HISS gives C on Si's site next to interstitial H in β-Si3N4 (space group P63/m) (net spin 1 μB at charge 0 and 0 μB at charge -1, in a metastable form at charge -1) (remark: one charge is never the lowest (negative U); it has rearranged away from the named sites; other motions may carry the capture; such barriers missed their lab check, and real ones can be far lower) an Eb (Marcus), electron capture, q = 0 of 0.04 eV.
r2SCAN+rVV10 predicts that the reaction O-H* + Ti(NMe2)4 → O-Ti(NMe2)3* + HNMe2 (first ligand exchange) on amorphous Ta2O5 with 4.7×10¹⁴ OH/cm² (1.27 nm² cell) (remark: not checked against measurements; one patch of a glass that a learned potential made) has an E_ads before reaction (negative = bound) of -1.40 eV, an E_rxn (separated products vs. separated reactants) of -1.77 eV, an energy of reaction from isolated reactants to isolated products, at the best site identified of -1.94 eV, a reaction energy from separated reactants to adsorbed products, before desorption of -2.23 eV and a ΔE_des of the gaseous product of 0.46 eV.
GGA-PBEsol predicts that Pca2₁ HfO2 with 3.12% Ca on cation sites, compensated by vacancies on 1.56% of O sites (stress-free, one quasi-random Hf31CaO63 cell, uniform polarization reversal with oxygen crossing the cation planes, through Pbcm) (remark: the same calculation in r2SCAN+rVV10 missed its lab check; real films switch at far lower fields) has an intrinsic coercive field from max. dE/dP along the path, forward switching of 18.7 MV/cm and an intrinsic coercive field from the maximum slope of the switching path, backward of 18.6 MV/cm.
r2SCAN+rVV10 gives the band of the scissor of BH2 bonded to two Si (one mode per cell) at the reacting site after the step BH3(g) + H* → BH2* + H2(g) (at a surface Si atom) on Si(001)-(2×1) surface covered with adsorbed hydrogen (2.4 nm² cell) (remark: the product may have lower forms) a band position (harmonic approximation) of 1070 cm⁻¹ and a harmonic frequency of the deuterated isotopologue (D replacing H) of 826 cm⁻¹.
r2SCAN+rVV10//rev-vdW-DF2 gives the reaction Al(CH3CH(CH3)O)I* → Al(CH3CH(CH3)O)* + I* on Al-terminated Al3Ti(110) (remark: this method puts whole depositions too far uphill) a reaction energy E_rxn, non-interacting separate adsorbates of 0.80 eV.
DD-RSH-CAM predicts that Li-site W in trigonal LiNbO3 (remark: spin-orbit coupling matters here, and is left out; less sure for a partly filled d or f shell; a charge may not be stable) has a charge-state transition level (+/0) referenced to the VBM of 4.95 eV, a charge-state transition level (+/0) under the CBM of 1.34 eV, a charge-state transition level (0/-) referenced to the VBM of 5.09 eV and a charge-state transition level (0/-) under the CBM of 1.20 eV.
HSE06-D3(BJ)//r2SCAN+rVV10 predicts that a neutral N atom on Si's site in hydrogen-covered Si(001) with a (2×1) reconstruction (2.36 nm² cell) (remark: r2SCAN+rVV10 missed its lab check; includes a rearrangement of the surface) has a segregation energy from the ninth atomic layer to the third atomic layer (between the dimer rows) (negative if favourable) of 0.30 eV, a segregation energy from the ninth atomic layer to the third atomic layer (under a dimer row) (negative if favourable) of -0.57 eV, a segregation energy from the ninth atomic layer to the fourth atomic layer (between the dimer rows) (negative if favourable) of 0.22 eV, a segregation energy from the ninth atomic layer to the fourth atomic layer (under a dimer row) (negative if favourable) of -0.27 eV and a segregation energy from the ninth atomic layer to the sixth atomic layer (negative if favourable) of 0.01 eV.
HSE predicts that Cl at an interstitial site in rhombohedral Bi2Te3 has a minimum Cl–Te interatomic distance in charge state +1 of 2.58 angstrom and a minimum Cl–Bi interatomic distance in charge state -1 of 3.01 angstrom.
r2SCAN-D4//ωB97X-D3(BJ) predicts that the gas-phase dissociative electron attachment e⁻ + SnH3(NEt2) → SnH3 + NEt2⁻ (remark: not checked against measurements) has a thermodynamic threshold energy at 0 K of 1.62 eV.
B2GP-PLYP-D3(BJ)//ωB97X-D3(BJ) predicts that dissociative electron ionisation of isolated Mo(O2CH)3 (products: Mo(O2CH)2, rearranged O2CH⁺, 2 e⁻) (remark: not checked against measurements) has a thermodynamic threshold energy at 0 K of 11.64 eV.
harmonic transition-state theory on r2SCAN+rVV10//rev-vdW-DF2 gives Mo(C6H6)2* → Mo(C6H6)* + C6H6* on Si-terminated tetragonal MoSi2(112) (remark: the same calculation in rev-vdW-DF2 missed its lab check on barriers; the path may rise further; only an estimate, as no saddle converged) a decadic logarithm of the forward rate coefficient in s⁻¹ at 200 °C of -8.7, a decadic logarithm of the forward rate coefficient in s⁻¹ at 300 °C of -4.9, a decadic logarithm of the forward rate coefficient in s⁻¹ at 400 °C of -2.2, a log10(k_rev/s⁻¹) at 300 °C, per site at unit coverages of -34.3 and a log10 of the reaction probability per incident gas molecule at 300 °C of -12.6.
rev-vdW-DF2//r2SCAN+rVV10 predicts that pyridine adsorbed on TiN(111) ending in a complete oxygen layer at the would-be nitrogen sites, with every third O atom bonded to H (0.93 nm² cell) (remark: not checked against measurements) has a molecular E_ads, negative for exothermic adsorption of -0.78 eV.